Simulation summary

| crystal | space group | theory | result |
|---|---|---|---|
| orthorhombic CrFeP | #62 | DFT (r2SCAN) | largest sphere-integrated spin magnetisation 2.64 μB; ΔE (lowest non-altermagnetic order minus lowest altermagnetic order) -113 meV per magnetic atom |
| cubic ScCrF6 | #225 | r2SCAN+U | largest sphere-integrated spin magnetisation 2.40 μB |